Simulation summary

crystal & symmetry & system & functional & isotropic part of the nitrogen-14 hyperfine tensor [MHz] & ¹⁴N anisotropic hyperfine constant b (A∥ = a + 2b) [MHz] & ¹⁴N quadrupole coupling constant e²qQ/h [MHz] & spin-up minus spin-down electron count in the atom's Voronoi cell [electrons] \\
\hline
wurtzite AlN & P63mc & Ag on Al's site, charge -1, spin 1/2, about C3v symmetry, nucleus: N with 4 Al at 1.91 Å, 5.19 Å from the atom with the most spin & PBEsol on HSE06 geometries & 6.73 & 1.62 & 0.23 & 0.034 \\
wurtzite GaN & - & interstitial fluorine next to a magnesium atom occupying a gallium lattice site, charge -1, spin 1/2, about Cs symmetry, nucleus: N with 4 Ga at 1.94 to 1.96 Å, 2.77 Å from the atom with the most spin & DD-PBE0 on HSE06 geometries & 13.0 & 4.18 & 0.20 & 0.076 \\